Compound; Symmetry; Case; Theory; Remark; Result
Ag2Al3; I4/mmm; -; AM05; -; cell volume per atom 16.5 A^3/atom
MoIrCo5Al; Amm2; -1.5% equibiaxial strain in (100); GAM; doubtful: the average over energy may be far from the value at the Fermi level itself, and can even change the other way; mean density of states in a window of roughly ±0.2 eV centred on EF 1.369 states/eV per atom
EuPd5; F-43m; -; DFT-PBEsol; -; "density 11.11 g/cm3; ⟨dNN⟩ 2.769 Å; unit cell dimension a 7.423 Å; mean distance d_avg of the 16 nearest atoms from the Eu site 3.112 Å"
Ir3Ge7-type Mo3Sb7; -; uniaxial strain ∥ [001]: -2%; DFT-PBEsol; -; "mean density of states in a window of roughly ±0.4 eV centred on EF 0.818 states/eV per atom; strain energy 3.921 meV/atom; σ (uniaxial, tension positive) -2.818 GPa"